{"compound": "Zr3N4 (zirconium nitride)", "space_group": "R-3m, No. 166", "system": "(11-20) face, 5.1 Å slab", "method": "PBEsol", "E_vac − E_CBM [eV]": 2.62}
{"compound": "Cr4SnS8 (chromium tin sulfide)", "space_group": "F-43m, No. 216", "system": "(001) face, 10.0 Å slab", "method": "HSE06", "E_vac − E_CBM [eV]": 5.33}
{"compound": "Pb5SnSe6", "space_group": "Amm2", "system": "sheet, 2 layers", "method": "HSE06", "remark": "doubtful", "E_vac − E_CBM [eV]": 2.97}
{"compound": "Rb2TiCl4Br2", "space_group": "I4/mmm", "system": "(100) surface, 3.6 Å film", "method": "HSE06", "E_vac − E_CBM [eV]": 4.10}